Computed values

We ran a collision-limit estimate on PBE0-D3(BJ) on the gas-phase reaction RuH2(PF3)4 → RuH2(PF3)3 + PF3 (remark: not checked against measurements) and found that its log10 of an upper bound on the high-pressure rate constant in s⁻¹ (200 °C) is -1.5, its log10 of an upper bound on the high-pressure rate constant in s⁻¹ (300 °C) is 2.1 and its log10 of an upper bound on the high-pressure rate constant in s⁻¹ (400 °C) is 4.7. We ran rev-vdW-DF2 on the band of the O-H stretch of hydrogen-bonded OH bonded to Ga and In (one mode per cell) at the reacting site before the step O-H* + HfCl4 → O-HfCl3* + HCl on a-InGaZnO4 terminated by OH at an areal density of 6.9 nm⁻² (A_cell = 1.2 nm²) (remark: one small patch, and a learned potential made the glass) and found that its mean length of the stretching bonds is 0.995 Å. We ran r²SCAN molecular dynamics on one impact of a neutral 25 eV Ar atom on α-quartz SiO2(0001), 9.7 geminal silanols/nm², after OH → F exchange of 9.7 per nm² (θ_i = 0°, b = 1.19 Å from F at +1.3 Å and 1.39 Å from Si at 0 Å relative to the top, T_slab = 0 K, depth positive below the host's top atom and negative above) (remark: one trajectory, not a mean) and found that its distance from the projectile to its nearest atom (at 34.1 fs) is 2.31 Å, its distance from the projectile to its nearest atom (at 42.3 fs) is 1.96 Å, its distance from the projectile to its nearest atom (at 97.7 fs) is 2.22 Å, its distance from the projectile to its nearest atom (at 161.6 fs) is 2.34 Å, its distance from the projectile to its nearest atom (at 211.7 fs) is 3.11 Å and its distance from the projectile to its nearest atom (at 241.1 fs) is 3.51 Å. When one impact of a neutral 25 eV Ar atom on hydroxylated α-phase Al2O3(0001) bearing 15.3 μ-OH per nm² (normal incidence at 0 K, aimed 0.1 Å off the highest Al, the path missing an H 0.8 Å above the top by 1.63 Å and a second H 0.8 Å above the top by 1.67 Å) is calculated with r²SCAN molecular dynamics (remark: the total energy wasn't well conserved; one trajectory, not a mean), the greatest recoil energy of any of the slab's Al atoms is 4.56 eV, the greatest recoil energy of any of the slab's O atoms is 2.23 eV and the greatest recoil energy of any of the slab's H atoms is 0.34 eV.